According to r²SCAN on r²SCAN+rVV10 geometries, the adsorbed product of the step TaCl5 → TaCl4* + Cl* on bare Al(111) (coverage 0.91 per nm²) (remark: the product may have lower forms) has a post-adsorption work function φ of 4.98 eV.
According to r²SCAN on r²SCAN+rVV10 geometries, intact adsorbed Ru(EtCp)2 on Cu(100) (clean surface) (adsorbed at a surface density of 0.99 × 10¹⁴ per cm²) (remark: partly dissociated, with a bond stretched by over 18%) has a post-adsorption work function φ of 3.25 eV.